{"formula": "ordered CuIn0.5Al0.5Se2", "sg": "I-42m", "xc": "r²SCAN", "formation energy relative to the convex hull [meV/atom]": 5, "cohesive energy E_c [eV/atom]": 3.64, "mass density [g/cm3]": 5.28}
{"formula": "Pr3Si2S8I", "sg": "C2/c", "xc": "r²SCAN", "ion-clamped dielectric constant": 5.83, "lattice contribution to the static dielectric constant": 6.93, "real part of the refractive index": 2.41, "birefringence δ": 0.033, "below-gap reflectance": 0.172, "clamped-ion polarisability [Å³ per formula unit]": 50.6}
{"formula": "SnGe2Se3", "sg": "P3m1", "xc": "r2SCAN+rVV10 and r2SCAN", "largest longitudinal piezoelectric stress constant [C/m²]": 3.77, "longitudinal d_max [pC/N]": 134, "largest shear piezoelectric strain coefficient [pC/N]": 253, "magnitude of the piezoelectric charge constant under hydrostatic pressure [pC/N]": 72.3, "largest longitudinal open-circuit electric field per unit uniaxial stress [mV m/N]": 169, "highest thickness coupling coefficient k_t² [%]": 41.4}
{"formula": "α-HoSF", "xc": "r²SCAN", "phonon free energy F_ph(50 K) [meV/atom]": 41, "phonon free energy F_ph(100 K) [meV/atom]": 39, "phonon free energy F_ph(200 K) [meV/atom]": 25, "phonon free energy F_ph(298 K) [meV/atom]": 1, "phonon free energy F_ph(600 K) [meV/atom]": -113, "phonon free energy F_ph(1000 K) [meV/atom]": -323}
{"formula": "CaYCuTe2S", "sg": "Cmcm", "xc": "r²SCAN", "ε_s": 18}
{"formula": "CuGaGeTe4", "sg": "I-4", "xc": "r2SCAN+rVV10", "average phonon frequency of the Cu atoms [1/cm]": 126, "average phonon frequency of the Ga atoms [1/cm]": 161, "average phonon frequency of the Ge atoms [1/cm]": 178, "average phonon frequency of the Te atoms [1/cm]": 108}
{"formula": "CsCd4As3", "sg": "P4/mmm", "xc": "r2SCAN+rVV10", "maximum phonon frequency [1/cm]": 192, "highest zone-centre LO frequency [1/cm]": 191, "average phonon wavenumber [1/cm]": 102, "Debye temperature from the first moment of the phonon density of states [K]": 195, "maximum phonon gap [1/cm]": 0, "ZPVE [meV/atom]": 18.9}
{"formula": "TaVO4", "sg": "P2/c", "case": "evaluated at temperature T = 300 K", "xc": "r2SCAN+U", "median mean free path of heat carriers [nm]": 68, "median phonon group velocity (heat-carrying modes) [km s⁻¹]": 3.0, "median τ_ph (heat carriers) [ps]": 18}
{"formula": "Sc6Sn2O", "sg": "P-3m1", "xc": "r²SCAN", "average on-site force constant of Sc [N/m]": 104, "average on-site force constant of Sn [N/m]": 97, "average on-site force constant of O [N/m]": 111}
{"formula": "Pd3P2S8", "sg": "P-3m1", "xc": "r²SCAN", "hole Fröhlich polaron binding energy [meV]": 18, "electron Fröhlich polaron binding energy [meV]": 15}
{"formula": "KAs4O6I", "sg": "P6/mmm", "case": "positive charge carriers (holes)", "xc": "HSE06 + SOC", "thermopower S with 1e+18 carriers/cm³ at 600 K [μV K⁻¹]": 682, "thermopower S with 1e+19 carriers/cm³ at 600 K [μV K⁻¹]": 484, "thermopower S with 1e+20 carriers/cm³ at 600 K [μV K⁻¹]": 288, "thermopower S with 1e+21 carriers/cm³ at 600 K [μV K⁻¹]": 103}
{"formula": "ordered Sr0.75Ca0.25S", "sg": "P4/mmm", "case": "evaluated at temperature T = 600 K", "xc": "r2SCAN+rVV10", "κ_lat [W m-1 K-1]": 4.3, "k_L (no isotope scattering) [W m-1 K-1]": 4.3, "κ_L at 100 nm grain size [W m-1 K-1]": 2.9, "lattice component of thermal diffusivity [mm²/s]": 2.7, "C_V per unit volume [MJ/(m³ K)]": 1.56, "heat-capacity-weighted anharmonic linewidth (% of frequency)": 3.3}
{"formula": "L21 YAu2In", "xc": "r²SCAN", "Y root mean square displacement (1D RMSD) at 298 K [Å]": 0.112, "Au root mean square displacement (1D RMSD) at 298 K [Å]": 0.142, "In root mean square displacement (1D RMSD) at 298 K [Å]": 0.105}
{"formula": "ordered Sr0.75Ca0.25SnO3", "sg": "Pm", "case": "electron transport", "xc": "r2SCAN + SOC", "thermopower S with 1e+18 carriers/cm³ at 300 K [μV K⁻¹]": -370, "thermopower S with 1e+19 carriers/cm³ at 300 K [μV K⁻¹]": -182, "thermopower S with 1e+20 carriers/cm³ at 300 K [μV K⁻¹]": -54}
{"formula": "RbAsO2", "sg": "Pbcm", "case": "evaluated at temperature T = 300 K", "xc": "r²SCAN", "a-axis lattice thermal conductivity of a single 100 nm grain [W m-1 K-1]": 0.50, "intragranular κ_lat along the b axis (grain size 100 nm) [W m-1 K-1]": 1.1, "intragrain lattice thermal conductivity along c for a grain size of 100 nm [W m-1 K-1]": 4.2}
{"formula": "MgInAlTe4", "sg": "I-4", "case": "evaluated at temperature T = 600 K", "xc": "r2SCAN+rVV10", "median mean free path of heat carriers [nm]": 34, "median phonon group velocity (heat-carrying modes) [km s⁻¹]": 1.6, "median τ_ph (heat carriers) [ps]": 19}
{"formula": "Ag3PO4", "sg": "R3c", "xc": "r²SCAN", "P–O nearest-neighbor distance [Å]": 1.54, "Ag–O nearest-neighbor distance [Å]": 2.24}
{"formula": "ThCu2", "sg": "P6/mmm", "xc": "PBEsol + SOC", "bulk resistivity at room temperature [μΩ cm]": 31}
{"formula": "CaAu2O4", "sg": "I41/a", "xc": "r²SCAN", "frequency of the strongest IR mode [1/cm]": 608, "integrated IR intensity (strongest peak) [km/mol]": 1076, "combined IR intensity of all vibrational modes [km/mol]": 3113, "highest polar LO phonon frequency [1/cm]": 675}
{"formula": "Zr2Ni2InSb", "sg": "I-42d", "xc": "r2SCAN + SOC", "remark": "The undoped crystal's own electrons and holes change the coefficient by 10 μV/K or more up to 10¹⁹ per cm³ at 600 K and up to 10²⁰ at 900 K, and the second set's often at heavier doping and lower temperature too. Those values, of which some even have their sign reversed, hang on the gap, and on giving electrons and holes the same relaxation time. HSE06 gives these bands a gap of 0.58 eV", "thermoelectric power of the undoped crystal at 300 K with density-of-states scattering [μV K⁻¹]": -898, "thermoelectric power of the undoped crystal at 600 K with density-of-states scattering [μV K⁻¹]": -493, "thermoelectric power of the undoped crystal at 900 K with density-of-states scattering [μV K⁻¹]": -357}
{"formula": "Sb2F7", "sg": "P21/m", "xc": "HSE", "ion-clamped dielectric constant": 2.58, "real part of the refractive index": 1.61, "birefringence δ": 0.109, "below-gap reflectance": 0.054, "clamped-ion polarisability [Å³ per formula unit]": 10.9}
{"formula": "Zn2P2Se6", "sg": "R-3", "xc": "r2SCAN + SOC", "a-axis Seebeck coefficient α_a (undoped, T = 900 K) [μV K⁻¹]": -517, "S_c (undoped, 900 K) [μV K⁻¹]": -928}
{"formula": "LaScO2S", "sg": "P4mm", "case": "electron transport", "xc": "HSE06 + SOC", "maximum S²σ/τ at 300 K for abs(S) ≥ 100 μV/K [×10¹⁰ W/(m K² s)]": 7.1}
{"formula": "CuU3O10", "sg": "P-1", "xc": "r2SCAN and HSE06", "ion-clamped dielectric constant": 4.26, "lattice contribution to the static dielectric constant": 8.57, "real part of the refractive index": 2.06, "birefringence δ": 0.186, "below-gap reflectance": 0.121, "clamped-ion polarisability [Å³ per formula unit]": 25.6}